Simulation summary

With PBE+U, we obtain for Rb2Co4O7 [C2/m] a total magnetic moment per atom of 0.00 μB per atom. Calculations on La2MoN2O2 [P-6m2] with PBE yield a total magnetic moment per atom of 0.16 μB per atom. With r²SCAN, we obtain for Cs4Fe3HgF12 [R-3m] a total magnetic moment per atom of 0.64 μB per atom. With PBE+U, we obtain for Ba3VIr2O9 [P6_3/mmc] a total magnetic moment per atom of 0.07 μB per atom. With PBEsol, we obtain for FePt2Ni9 [P4/mmm] (+3% biaxial strain in the (110) plane, other dimensions held) a total magnetic moment per atom of 0.77 μB per atom. Calculations on an ultrathin sheet of CdNi2Br6 (+2% uniaxial strain in its plane, at right angles to a shortest lattice vector, other dimensions held) with LDA yield a total magnetic moment per atom of 0.44 μB per atom. With LDA, we obtain for NiGa2S4 [C2/m] (+1.5% uniaxial strain along [010], other dimensions held) a total magnetic moment per atom of 0.00 μB per atom. With r²SCAN, we obtain for Lu2CoO4 [Pnma] a total magnetic moment per atom of 0.00 μB per atom. Calculations on MgNi4O6 [Cmcm] with PBE+U yield a total magnetic moment per atom of 0.55 μB per atom. Calculations on NiCu [Pm-3m] with PBEsol yield a total magnetic moment per atom of 0.09 μB per atom. With PBEsol, we obtain for CaCu5-type LaNi5 [P6/mmm] a total magnetic moment per atom of 0.23 μB per atom. Calculations on BaTiAu4Al4 [P4mm] with PBE yield a total magnetic moment per atom of 0.09 μB per atom. Calculations on FeNi [Pm-3m] with PW91 yield a total magnetic moment per atom of 1.78 μB per atom. Experiment gives Fe0.5Ni0.5 (alloy, Fm-3m) a saturation moment per atom of 1.56 μB (single crystal, 300 K, disordered, volume magnetization). Calculations on FeCoPt2 [Fm-3m] with r²SCAN (remark: not the ground state) yield a total magnetic moment per atom of 1.53 μB per atom. Calculations on PbCrO3 [Pm-3m] with PBEsol (remark: not the ground state) yield a total magnetic moment per atom of 0.40 μB per atom. With HSE06, we obtain for Bi2RuAlO6 [P4/mmm] (at 8 GPa) a total magnetic moment per atom of 0.12 μB per atom.